First-principles data

tetragonal WMo8 in #139, (101)-oriented surface, 8.9-Å-thick slab by HISS (remark: doubtful: it includes the strain energy of another functional's geometry) => surface energy 3.92 J/m2